DFT results

Task: estimate the r2SCAN+rVV10 with HSE06 band edges result for the As₂Te₃(201) [C2/m]/Lu₂Si₂O₇(110) [C2/m] heterojunction.
Answer: valence offset (film less substrate) 3.07 eV and conduction offset (film less substrate) -2.99 eV

Task: estimate the r²SCAN result for TaB₂ on top of 4H-SiC(0001).
Answer: interface energy 1.41 J/m²

Task: estimate the dielectric-dependent PBE0 result for the 4H-SiC–Si₀.₉Ti₀.₁O₁.₇₁N₀.₁₉ interface (remark: a learned potential made the glass).
Answer: calculated insulator gap 7.402 eV

Task: estimate the r2SCAN with HSE06 band edges result for NiSi₂ on top of Si(111), with Pd segregated at the interface (remark: this method failed its lab check).
Answer: electron barrier 0.69 eV and hole barrier 0.43 eV

Task: estimate the r2SCAN+rVV10 result for Cu(001) on a Ta-terminated ε-TaN-type TaN(0001) substrate.
Answer: work of separation 4.63 J/m², work of adhesion (at most twice the metal's surface energy) 4.04 J/m², contact angle 0 degrees and spacing 1.99 Å

Q: What does r²SCAN give for YB₁₂ on top of InGaP₂(001)?
A: The interface energy is 1.15 J/m².

Task: estimate the r2SCAN with HSE06 band edges result for MoPt₂Si₃ on top of α-Ga₂O₃(112̄0) (remark: this method failed its lab check).
Answer: electron barrier 0.33 eV and hole barrier 4.30 eV

Task: estimate the r2SCAN+rVV10 with HSE06 band edges result for the RbTmO₂(101̄4) [R3̄m]/Gd₂O₃(110) [Ia3̄] heterojunction (remark: 4f levels left out).
Answer: valence offset (film less substrate) 0.00 eV and conduction offset (film less substrate) -0.27 eV

Task: estimate the r2SCAN+rVV10 with HSE06 band edges result for Hf(0001) on a Sc₂O₃(110) substrate.
Answer: electron barrier 0.99 eV

Q: What does a dielectric-dependent hybrid + SOC give for YSc0.25In0.75O3/KTaO3 on SrTiO3(001)?
A: The hole barrier from the first layer into the second is 0.361 eV, the calculated first layer's gap is 5.513 eV and the calculated second layer's gap is 3.854 eV.

Task: estimate the r2SCAN+rVV10 result for Au(111) on an YPO₄(100) substrate (remark: this method failed a lab check: a work of adhesion's change between two substrates).
Answer: work of separation 0.60 J/m², work of adhesion (at most twice the metal's surface energy) 0.60 J/m² and contact angle 121 degrees

Task: estimate the r²SCAN result for IrSc on amorphous Al2O3 (remark: a learned potential made the glass).
Answer: work function of the parted electrode 2.998 eV and unrelaxed work of separation 3.156 J/m²

Q: What does r2SCAN+rVV10 give for BAs(110) [F4̄3m] on top of ZnSnAs₂(110) [I4̄2d]?
A: The work of separation is 1.34 J/m², the shortest distance across is 2.05 Å and the interface dipole is 0.64 eV.

Task: estimate the r2SCAN with HSE06 band edges result for Ta5Si3 on Si(001), with segregated Te (remark: this method failed its lab check).
Answer: electron barrier 0.38 eV and hole barrier 0.74 eV

Q: What does r2SCAN+rVV10 give for Pnna GeAsSe(001) on Cmc21 Si2N2O(110)?
A: The work of separation is 0.72 J/m², the shortest distance across is 2.46 Å and the interface dipole is -1.51 eV.

Task: estimate the r²SCAN result for the 4H-SiC–Ga₀.₈Si₀.₂O₁.₆ interface (remark: a learned potential made the glass).
Answer: insulator density 4.233 g/cm³ and insulator's optical permittivity 2.976

Task: estimate the HSE result for Ru substituting for Ni at the NiGe(001)/Ge(001) interface (2D concentration of 1.03×10¹⁴ atoms per cm²) (remark: the Fermi level reaches a band edge; an idealized interface; the same calculation in r2SCAN failed its lab check).
Answer: electron barrier 0.75 eV and hole barrier -0.01 eV

Task: estimate the r2SCAN+rVV10 result for Al₃Sc(111) on a V-terminated V₂AlC(0001) substrate.
Answer: work of separation 3.96 J/m², work of adhesion (at most twice the metal's surface energy) 3.00 J/m², contact angle 0 degrees and spacing 2.25 Å

Task: estimate the r2SCAN+rVV10 result for NaScO₂(0001) [R3̄m] on top of SnF₃(111) [Fm3̄m].
Answer: work of separation 1.72 J/m², shortest distance across 2.09 Å and interface dipole -4.19 eV

Task: estimate the r2SCAN+rVV10 result for BaS(100) [Fm3̄m] on top of YF₃(010) [Pnma].
Answer: work of separation 0.39 J/m², shortest distance across 2.66 Å and interface dipole -0.76 eV

Q: What does r2SCAN+rVV10 give for PtAl(100) [P2₁3] on top of RbI(100) [Fm3̄m]?
A: The shortest distance across is 2.97 Å and the interface dipole is 1.44 eV.

Task: estimate the r2SCAN+rVV10 result for I-42d AgInTe2(001) on F-43m CdTe(100), fit 2.
Answer: work of separation 1.37 J/m², shortest distance across 2.79 Å and interface dipole -0.13 eV

Q: What does r2SCAN with HSE06 band edges give for largely disordered MoTl on amorphous ZrO2 with 2 O/nm² between them (remark: a learned potential made the glass; doubtful)?
A: The hole barrier is 3.571 eV.

Task: estimate the HSE06 + SOC result for In0.5625Al0.3125Ga0.125P/In0.125Al0.875As on GaAs(001).
Answer: electron barrier from the first layer into the second -0.144 eV, hole barrier from the first layer into the second -0.202 eV, calculated first layer's gap 2.215 eV and calculated second layer's gap 1.869 eV